First-principles data

Task: estimate the r²SCAN result for Al₃In₂GaN₂As₄ (space group Cm).
Answer: mean In NN distance 2.376 Å and mean Al NN distance 2.004 Å